First-principles data

| formula | symmetry | system | theory | remark | result |
|---|---|---|---|---|---|
| triclinic CdHg5Te6 | P1 | neutral H interstitial (H_i), 24-atom cell, from the pure elements | r2SCAN+D4 | doubtful: it includes the strain energy of another functional's geometry | formation enthalpy 1.30 eV |
| trigonal ordered CdTe0.375Se0.5S0.125 | P3m1 | - | PBEsol+D3 | doubtful: it includes the strain energy of another functional's geometry | alloy formation enthalpy from the P3m1 parent compounds Cd2SeS and Cd2TeSe 0.727 meV atom⁻¹ |
| SrCuO4 | P-1 | - | DFT-r2SCAN | - | ΔHf -1.29 eV/atom |
| monoclinic As2BaMnO8(110) | C2/m | 8.9 Å film | r2SCAN+rVV10 | not the ground state | largest atomic spin magnetic moment 2.249 Bohr magnetons |
| tetragonal S5Sn4(001) | I4/m | 11.1 Å film | DFT (LDA) | - | work function φ 4.82 eV |
| hexagonal MgSn5(10-10) | P-62m | 9.8 Å film | DFT-PBEsol | - | work function φ 3.99 eV |
| tetragonal AgIn4La5(110) | P4/mmm | 7.8 Å film | DFT-HSE06 | - | mean density of states in a window of roughly ±0.2 eV centred on EF 0.911 states/eV per atom |
| MgY2AlN | P4/mmm | neutral Mg vacancy, 30-atom cell, from the pure elements | DFT-PBEsol | - | formation enthalpy 2.12 eV |
| tetragonal Al3FeMn2(110) | P4/mmm | 6.0 Å film | vdW-DF | doubtful: it includes the strain energy of another functional's geometry | surface formation energy 1.82 J/m2 |
| monoclinic NbSe4Zr | P2/m | - | DFT (LDA) | - | mean density of states in a window of roughly ±0.2 eV centred on EF 0.462 states/eV per atom |
| BaCu | R-3m | neutral Ba vacancy, 28-atom cell, Ba-rich | WC | doubtful: it includes the strain energy of another functional's geometry | formation enthalpy 2.69 eV |
| hexagonal IrRhTa | P63/mmc | neutral Ir on the Ta site (Ir_Ta), 36-atom cell, from the pure elements | DFT-HSE06 | doubtful: it includes the strain energy of another functional's geometry | formation enthalpy 3.50 eV |
| rhombohedral Al3Ga3InN7 | R3m | neutral Ga on the Al site (Ga_Al) (site 3 of 3), 42-atom cell, from the pure elements | DFT-HSE06 | doubtful: it includes the strain energy of another functional's geometry | formation enthalpy 1.76 eV |
| Cs3Bi2Cl9 | P321 | Pb substituting for Bi, 1 in 4 | TASK | - | net μ_spin per cell 1.001 Bohr magnetons; largest atomic spin magnetic moment 0.220 Bohr magnetons |
| orthorhombic MgS4Y2 | Cmc21 | neutral Mg vacancy (V_Mg), 28-atom cell, from the pure elements | OFR2 | doubtful: it includes the strain energy of another functional's geometry | formation enthalpy 5.50 eV |
| monoclinic CdO6Zn5 | Pm | Mn-for-Zn substitution (Mn_Zn) (site 4 of 5), 1 in 10 | DFT-HSE06 | - | energy of substitution -0.61 eV |
| trigonal PtS6SnZr | P3m1 | Ta-for-Zr substitution (Ta_Zr), 1 in 4 | B3LYP | - | computed largest Eg near the Fermi energy 0.638 eV; computed occupied-unoccupied gap 0.000 eV |
| monoclinic Bi2PbSeTe3 | Pm | - | rev-vdW-DF2 | - | alloy formation enthalpy from the R-3m parent compounds PbBi2Te4 and PbBi2Se4 7.717 meV atom⁻¹ |
| triclinic As2PPd8 | P-1 | neutral Pd vacancy (V_Pd) (11-fold site), 33-atom cell | DFT-HSE06 | - | mean density of states in a window of roughly ±0.4 eV centred on EF 0.263 states/eV per atom |
| monoclinic In2Pt2Sr(010) | C2/m | 8.8 Å film | DFT-HSE06 | - | computed band-gap energy 0.00 eV |
| CsAsF4 | C2 | - | r2SCAN-L | doubtful: it includes the strain energy of another functional's geometry | ΔHf -2.44 eV/atom |
| monoclinic Al4Mo | Cm | Pt-for-Mo substitution (Pt_Mo) (10-fold site), 1 in 6 | DFT-HSE06 | - | mean density of states in a window of roughly ±0.4 eV centred on EF 0.219 states/eV per atom |
| rhombohedral Co6V7(10-11) | R-3m | 8.0 Å film | DFT-r2SCAN | - | mean density of states in a window of roughly ±0.2 eV centred on EF 1.369 states/eV per atom |
| tetragonal CaPd6Ta | P4/mmm | - | DFT-r2SCAN | - | length of lattice vector a 4.007 angstrom; c lattice constant 8.052 angstrom; volumetric mass density 11.04 g/cm^3; average nearest-neighbour interatomic distance 2.758 angstrom; mean interatomic distance between palladium and its 12 nearest neighbouring atoms 2.839 angstrom |
| tetragonal Ag2GaSiSr | I4mm | - | DFT-r2SCAN | - | volume 21.0 Å³ per atom |
| tetragonal OSb2Sr4(100) | I4mm | 7.4 Å film | DFT-r2SCAN | - | work function φ 3.09 eV |
| tetragonal Mo6W(001) | I4/mmm | 11.0 Å film | DFT-r2SCAN | - | work function φ 3.79 eV |
| hexagonal FeGe2Ti6 | P-62m | neutral Ti vacancy (V_Ti) (13-fold site), 27-atom cell | DFT-PBEsol | - | mean density of states in a window of roughly ±0.4 eV centred on EF 1.087 states/eV per atom |
| AlAu5 | - | (10-10) surface slab, about 13 Å thick ({11-20} on the underlying hexagonal axes), with Hg for the outermost Au | DFT-PBEsol | - | work function φ 4.56 eV |
| tetragonal Ga2LaY(110) | P4/mmm | 15.3 Å film | DFT-HSE06 | doubtful: it includes the strain energy of another functional's geometry | surface formation energy 0.99 J/m2 |
| monoclinic Br3HgRb(001) | C2/m | 10.2 Å film | DFT-HSE06 | - | surface formation energy 0.05 J/m2 |
| A15 Nb3Pt | Pm-3n | Be-for-Pt substitution (Be_Pt), 1 in 8 | PET-OMat-S (machine-learned potential) | - | energy of substitution 2.20 eV |